Q: What does ωB97M-V/SMD//B3LYP-D4 give for the first transition state of W-O bond breaking in the aqueous etching of WO3 by HF (modeled with the WO2(OH)-OWO2OH cluster) (2 further explicit waters, etchant at 1 mol/L, a path on which the metal first binds the new group; at this point: W-F forms and H transfer)?
A: The W(central)–O(leaving) Wiberg index is 0.84, the IAO-derived charge of the tungsten center is 2.11 e, the IAO atomic charge on the departing O atom is -0.82 e and the Wiberg bond index of the forming W–F bond is 0.16.